| Crystal | Space group | Method | Result |
|---|---|---|---|
| CsVF4 | P4/mmm | r²SCAN+U | volumetric mass density 4.23 g/cm³; E$_{compound}$ − E$_{competing}$ phases 6 meV atom⁻¹ |
| Na2Ti2TeO8 | Pnnm | r²SCAN+rVV10 | volumetric mass density 3.99 g/cm³; E$_{compound}$ − E$_{competing}$ phases 31 meV atom⁻¹; cohesive energy 5.30 eV/atom |
| Sr$_4$MnO$_5$ | P2$_1$/m | DFT-r2SCAN | volumetric mass density 4.95 g/cm³; E$_{compound}$ − E$_{competing}$ phases 64 meV atom⁻¹; cohesive energy 5.19 eV/atom |
| Li$_6$BN$_3$ | Pmmm | DFT-r2SCAN | volumetric mass density 1.49 g/cm³; E$_{compound}$ − E$_{competing}$ phases 35 meV atom⁻¹; cohesive energy 3.72 eV/atom |